## PtV3N (No. 221)
SevenNet-0 (machine-learned potential) results
bulk modulus: 239 GPa

## ZrScMg (No. 156)
PET-MAD-S 1.6 (machine-learned potential) results
bulk modulus: 52 GPa